Simulation summary

r2SCAN+rVV10 predicts that single Cs atom on freestanding pristine monolayer WSe2 in the 1H phase (where it lands) (remark: this method missed its lab check) has a distance from the sheet's mid-plane of 4.58 Å.
r2SCAN+rVV10 gives lone copper adatom on suspended monolayer 1H-WS2 with one W vacancy and its entire first S coordination shell of six atoms also vacant (where it lands) (remark: this method missed its lab check) a distance from the sheet's mid-plane of 0.00 Å.
r2SCAN+rVV10 predicts that Li adatom on freestanding 1H-MoS2 (monolayer, ε = 4% biaxial tension) with one S vacancy on each side, nearest to each other (where it lands) (remark: this method missed its lab check) has a distance from the sheet's mid-plane of 2.50 Å.
r2SCAN+rVV10 gives one Nb atom on free-standing graphene with a divacancy whose 4 rim atoms are replaced by O (where it lands) (remark: this method missed its lab check) a distance from the sheet's mid-plane of 0.78 Å.
r2SCAN+rVV10 gives single K atom on free-standing graphene with a six-atom vacancy (one ring removed) whose 6 edge atoms are each terminated by one F (where it lands) (remark: this method missed its lab check) a distance from the sheet's mid-plane of 2.58 Å.
r2SCAN+rVV10 gives one Ru atom on a defect-free, freestanding hexagonal SiO2 bilayer (at the transition state for passing through) a distance from the sheet's mid-plane of 1.58 Å, a Bader charge of Ru of 0.11 e, a Hirshfeld moment of Ru of 1.90 μB, a net spin moment of 2 μB, a shortest Ru-O distance of 2.22 Å and a shortest Ru-Si distance of 2.46 Å.
rev-vdW-DF2 gives one Cu atom on suspended single-layer 1H-NbS2 with two vertically aligned S vacancies, one per face (where it lands) (remark: the same calculation in r2SCAN+rVV10 missed its lab check) a distance from the sheet's mid-plane of 1.60 Å.
r2SCAN+rVV10 gives one Zn atom on free-standing graphene with a 21.8° tilt boundary of pentagons and heptagons (at the transition state for passing through) a distance from the sheet's mid-plane of 0.48 Å, a Bader charge of Zn of 0.97 e, a Hirshfeld moment of Zn of 0.00 μB, a net spin moment of 0 μB, a shortest Zn-C distance of 1.85 Å and a deformation energy of the sheet of 10.08 eV.